DFT results

Formula	Symmetry	System	Method	Remark	Result
interstitial Cl in amorphous In2O3	-	mean over sites	HSE	a learned potential made the glass; not checked against measurements; a lower hop is often missed; one hop doesn't show how mobile it is	lowest single-jump migration energy of Cl (charge -1) 1.76 eV
Cu self-diffusion along the coincidence interface of Cu(111) with Ti-terminated TiN(111)	-	matched at 4:3 surface cells, rotated by 30°, TiN strained by -2.4% and -2.4%	r²SCAN	this method missed its lab check; an idealized interface	Em^vac along [-101] for Cu 0.40 eV; Em^vac along [1-21] for Cu 0.40 eV; copper self-interstitial migration barrier, [-101] direction 0.05 eV; copper self-interstitial migration barrier, [1-21] direction 0.05 eV
bixbyite yttrium(III) oxide	-	zirconium-vacancy pair (Zr_{Y}–Vac_{Y}), net charge -1, electron spin 1/2, host Y sites with 6 bonds to O averaging 2.28 Å and 6 averaging 2.28 Å, symmetry close to C1	DD-PBE0 on HSE06 geometries	this charge is never the stable one	summed spin population Σρ(O) 1.02 electrons; summed spin population Σρ(Y) -0.02 electrons; summed spin population Σρ(Zr) 0.00 electrons
the reaction H2* → 2 H* on Al-terminated Al3Ta(110) precovered with 10.0 C per nm²	-	1.4 nm² cell	r2SCAN+rVV10//rev-vdW-DF2	not checked against measurements; the surface itself rearranges; the layer rearranges into a lower form than its reference; may include a further rebuilding of the surface; the products may have a lower form, or attract	reaction energy at infinite separation of the adsorbed species -1.00 eV
gas-phase ion-pair formation e⁻ + MnCp(CO)2(NCMe) → Mn(CO)2(NCMe)⁺ (rearranged) + Cp⁻ + e⁻	-	NCMe: acetonitrile	ωB97M-V//ωB97X-D3(BJ)	not checked against measurements	thermochemical onset at 0 K 7.24 eV
oxidative addition of CH3OH to Rh(hfac)(CO) in the gas phase, giving RhH(CH3O)(hfac)(CO)	-	hfac: hexafluoroacetylacetonate	ωB97M-V//ωB97X-D3(BJ)	this method missed its lab check on activation energies	H(TS) − H(separated reactants) at 298 K on the singlet (S = 0) surface 14.5 kJ/mol
SiMe3(NMe2) adsorbed on bare zinc-blende ZnS(110)	-	non-dissociative adsorption, θ = 0.82 nm⁻²	HSE06-D3//r2SCAN+rVV10	the same calculation in r2SCAN+rVV10 missed its lab check	ΔE_ads (negative means binding) -1.18 eV
aqueous cleavage of the Si-O bond of Si(OH)2-O in the ring Si(OH)2O(Si(OH)2O)2 (a cluster model of strained SiO2) by water (helped by H3PO4)	-	plus 3 explicit H2O, etchant conc. 1 M, proceeding associatively	ωB97M-V/C-PCM//B3LYP-D4	this method missed its lab check	complexation free energy at 25 °C (reactant complex minus separated reactants) 4.5 kJ/mol; Gibbs energy ΔG of the post-reactive complex relative to the reactants at infinite separation (25 °C) 22.0 kJ/mol
molybdenum monocarbide	No. 187	vacancy-mediated migration of bismuth, replacing molybdenum, with a molybdenum-site vacancy as its partner	optB86b-vdW on r2SCAN geometries	not checked against measurements; the host rearranges differently round the pair and the lone vacancy	binding energy of the solute–vacancy pair (positive values mean binding) 1.46 eV
zinc-blende ZnSe	F-43m	interstitial H, net spin 1 μB at charge 0 and 0 μB at charge -1	HSE	one charge is never the lowest (negative U)	mass-weighted structural difference ΔQ = (Σ mi ΔR_i²)^½ between charge states 0 and -1 7.88 amu^½ Å; largest shift in atomic position between the relaxed 0 and -1 charge states 0.59 Å
BaF2	Fm-3m	fluorite-type structure, in tension along [100], other stresses relaxed	r²SCAN	-	true stress σ at a tensile strain of 15% 10.9 GPa
adsorbate-free Si(111) (2×2) surface with adatoms and rest atoms	-	C atom (in CH3; bonded to 3 H, and to Si of the surface) of reacted GaMe3 (split into C2H6Ga (on Si) and CH3 (on Si)), θ = 0.65 nm⁻²	r2SCAN ΔSCF on r2SCAN+rVV10 geometries	its lab check passed, but had no case like this; the real surface's full reconstruction is left out; other products may be lower	EB(C 1s) (adsorbate-free surface E_vac = 0, calibrated to one experimental line) 288.89 eV
acidic hydrolytic cleavage of the Zr-O bond joining Zr(OSiH3)2(OH) and OSiH3 by H3O⁺ in aqueous solution, as a cluster model of zirconium silicate	-	hydrolysis reaction, 3 additional explicit waters, etchant concentration 1 mol/L	ωB97M-V/SMD//B3LYP-D4	this method missed its lab check; includes the metal's uptake of water; the metal may hold too few waters; forms with a further bridge, which can be much lower, were left out	complexation free energy at 25 °C (reactant complex minus separated reactants) -51.7 kJ/mol; free energy barrier to Zr–O bond breaking measured from the isolated reactants at 25 °C -5.4 kJ/mol; Gibbs energy ΔG of the post-reactive complex relative to the reactants at infinite separation (25 °C) -18.8 kJ/mol
hydroxylated anatase TiO2(001), with 4.7 terminal OH per nm²	-	Cl atom (bonded to Mo; accepting an H bond from O; one of 4 alike) of intact adsorbed MoOCl4, coverage 0.78 per nm²	HSE06 ΔSCF on r2SCAN+rVV10 geometries	its lab check passed, but had no case like this; the real surface's full reconstruction is left out	EB(Cl 2p3/2) (adsorbate-free surface E_vac = 0, calibrated to one experimental line) 204.46 eV
amorphous-phase ZrSiO4	-	reaction Si-O + NH3 → Si-NH2 + H-O of one molecule with one Si-O bond, attack on Si with 4 O ligands, at one bond of length 1.64 Å selected for a low TS, leaving O attached to 1 Si and 2 Zr at 100° and 137° relative to the bond	transition-state theory on r2SCAN+rVV10	not checked against measurements; a learned potential made the glass; other bonds change too; includes the molecule's move from another atom, where it may react more easily; no tunnelling or back reaction	log10(A/s⁻¹) at 25 °C (ZPE term included in A) 14.4; log10(A/s⁻¹) at 400 °C (ZPE term included in A) 13.2; log10(A/s⁻¹) at 900 °C (ZPE term included in A) 12.8
reaction Al(CH3)2Cl* → Al(CH3)Cl* + CH3* on Al-terminated θ-CuAl2(001) precovered with 2.2 Me-amd per nm²	-	1.83 nm² cell, Me-amd: N,N'-dimethylacetamidinate	rev-vdW-DF2	this method missed its lab check on clean surfaces' barriers; the layer has a lower arrangement that the search missed; the barrier may be too high, as the path starts above the reactants' lowest state; counts from the reactant's rearranged layer; the top may be too high, as its layer is in a higher form than the reactant's	transition-state energy referenced to the vapor-phase reactant -0.50 eV